First-principles data

monoclinic Zr<sub>2</sub>FeGe (space group No. 11)
functional: r²SCAN
logarithmic volume derivative of the magnetic moment: 1.34
modulus of hydrostatic compression: 125 GPa

Ti2ZnIn (space group P4/mmm)
functional: r²SCAN
logarithmic volume derivative of the magnetic moment: 1.03
modulus of hydrostatic compression: 106 GPa

orthorhombic LiCeSi<sub>2</sub> (space group No. 62)
functional: r²SCAN
logarithmic volume derivative of the magnetic moment: 0.78
modulus of hydrostatic compression: 57.2 GPa

orthorhombic Fe<sub>3</sub>B
functional: r²SCAN
logarithmic volume derivative of the magnetic moment: 0.77
modulus of hydrostatic compression: 207 GPa

cubic AuCr<sub>2</sub>Se<sub>4</sub> (space group No. 227)
functional: r²SCAN
logarithmic volume derivative of the magnetic moment: 0.63
modulus of hydrostatic compression: 79.7 GPa

W3MoFe8 (space group P3m1)
functional: r²SCAN
logarithmic volume derivative of the magnetic moment: 0.99
modulus of hydrostatic compression: 219 GPa

hexagonal CeAuIn (space group No. 189)
functional: r²SCAN
logarithmic volume derivative of the magnetic moment: 0.23
modulus of hydrostatic compression: 77.8 GPa

orthorhombic Cu<sub>2</sub>CrF<sub>6</sub> (space group No. 58)
functional: r2SCAN+U
logarithmic volume derivative of the magnetic moment: 0.02
modulus of hydrostatic compression: 38.5 GPa

orthorhombic LaCo<sub>2</sub>In<sub>5</sub> (space group No. 71)
functional: r²SCAN
logarithmic volume derivative of the magnetic moment: 1.75
modulus of hydrostatic compression: 68.2 GPa

cubic Rh<sub>2</sub>CuSb (space group No. 225)
functional: r²SCAN
logarithmic volume derivative of the magnetic moment: 5.65
modulus of hydrostatic compression: 198 GPa

tetragonal Y<sub>6</sub>ZnIn (space group No. 139)
functional: r²SCAN
logarithmic volume derivative of the magnetic moment: -0.06
modulus of hydrostatic compression: 49.9 GPa

tetragonal Ti<sub>5</sub>NbPt<sub>2</sub> (space group No. 115)
functional: r²SCAN
logarithmic volume derivative of the magnetic moment: 1.68
modulus of hydrostatic compression: 176 GPa